compound & theory & remark & formation energy referenced to gas-phase CH$_{4}$ and H$_{2}$ [eV] \\
\hline
CH3CH2CH adsorbed on Ru(10-11) & rev-vdW-DF2 & this method missed its lab check; some starts fell apart, so it may be short-lived & 1.22 \\